DFT (LDA) gives CoAl$_{6}$ (space group R$\bar{3}$m, rhombohedral) a lattice constant a of 2.792 Å and a lattice constant c of 45.56 Å.
DFT-r2SCAN predicts that La substituting for Sr in Sr2ZrTiO6 (space group I4/m) (1 in 8) (remark: doubtful: the moment doesn't fit the electron count, so bands are partly filled on this k-mesh) has a net spin moment of the cell of 0.761 μB and a largest spin moment on one atom of 0.145 μB.
DFT-PBEsol predicts that Ag$_{2}$AlF$_{5}$ (space group P4/mmm, tetragonal) (remark: doubtful) has a hole mass (harmonic mean over directions) of 2.268 m_e.
r²SCAN+D3(BJ) predicts that a substitutional Zn impurity at the Al site (ZnAl) in barium aluminum tantalate (space group P4/mmm, tetragonal) (1 out of 4) has a theoretical gap between filled and empty levels of 0.066 eV.